Simulation summary

| compound | symmetry | case | functional | remark | result |
|---|---|---|---|---|---|
| CGeSiSn | R3m | (11-20) facet, slab thickness = 9.4 Å | GGA-PBEsol | - | calculated band gap Eg 0.00 eV |
| O2Sn | - | In dopant on a Sn site (In_Sn) in a sheet, doped with 25% indium | HSE | - | calculated maximum bandgap in the neighbourhood of the Fermi energy 3.308 eV; calculated HOMO-LUMO energy gap ΔEHL 0.116 eV; net spin magnetic moment per cell 1 μB; highest spin magnetic moment among all atomic sites 0.160 μB |
| Ni3Pt | - | (111) slab, t ≈ 8 Å, outermost Pt atoms replaced with Ge | GGA-PBEsol | - | electronic DOS in a window of about ±0.2 eV centered on the Fermi energy 1.585 states/eV per atom; spin polarization near the Fermi level -56.31 %; highest spin magnetic moment among all atomic sites 0.476 μB |
| CoNi4Al5 | P4/mmm | (110) surface, 6.0 Å film | GGA-PBEsol | - | nearest-neighbor distance averaged over all atoms 2.425 Å; height difference between the highest and lowest nuclei in the film 4.235 Å; minimum distance between any two atoms 2.367 Å |
| BaO8PbS2 | Pmc21 | neutral S vacancy (V_S) (site 2 of 2), cell size N_atoms = 24 | SCAN | - | net spin magnetic moment per cell 2 μB; highest spin magnetic moment among all atomic sites 0.839 μB |
| RhRu | P-6m2 | (11-20) facet, slab thickness = 8.1 Å | RPBE | doubtful: it includes the strain energy of another functional's geometry | E_surf 2.66 J m⁻² |
| BaSrZr2O6 | Imm2 | - | TPSS | - | calculated maximum bandgap in the neighbourhood of the Fermi energy 3.673 eV; calculated HOMO-LUMO energy gap ΔEHL 3.673 eV |
| AlAsIn2Sb2 | P3m1 | Cd dopant on an Al site (Cd_Al), 1-in-4 replacement | r²SCAN | - | substitution energy 0.24 eV |